DFT results

formula  space group  theory  result
AgCoTeO6  Cc  HSE06  calculated least direct gap 1.74 eV; calculated band gap with spin-orbit coupling 1.66 eV
CaN2Br2  C2/m  HSE06  calculated least direct gap 6.62 eV; calculated band gap with spin-orbit coupling 6.12 eV; calculated least direct gap with spin-orbit coupling 6.44 eV
Rb3LiCo2Br8  P-3m1  HSE06  calculated least direct gap 4.09 eV
orthorhombic indium molybdate  -  HSE06  calculated least direct gap 5.52 eV; calculated band gap with spin-orbit coupling 5.50 eV
CsKNi(CN)4  C2/c  r2SCAN  calculated least direct gap 3.45 eV
silver iron sulfide  I-42d  HSE06  calculated least direct gap 2.12 eV
RbGdSiSe4  P21  HSE06  calculated least direct gap 3.19 eV
HfGeCl6  P-31c  r²SCAN+rVV10  calculated least direct gap 3.58 eV; calculated band gap with spin-orbit coupling 3.47 eV
CuInF5  C2/c  r²SCAN+U  calculated least direct gap 3.12 eV
ZnSO4·4H2O  P21/c  HSE06  calculated least direct gap 6.94 eV; calculated band gap with spin-orbit coupling 6.92 eV
Cu3RuF8  C2  HSE06  calculated least direct gap 0.09 eV
CsK2LaI6  R3  r²SCAN+rVV10  calculated least direct gap 3.69 eV; calculated band gap with spin-orbit coupling 3.36 eV
Cu2MoBr6  C2/m  HSE06  calculated least direct gap 0.19 eV
Cs3VO(CO3)(O2)2  Cm  GW (G0W0@r²SCAN)  calculated least direct gap 5.57 eV; quasiparticle weight at valence top 0.75; quasiparticle weight at conduction bottom 0.75; calculated band gap with spin-orbit coupling 5.45 eV; calculated least direct gap with spin-orbit coupling 5.57 eV
Mg5CoO6  C2/m  HSE06  calculated least direct gap 4.61 eV
Hg3Te2IBr  C2/m  HSE06  calculated least direct gap 2.14 eV; calculated band gap with spin-orbit coupling 1.91 eV; calculated least direct gap with spin-orbit coupling 2.03 eV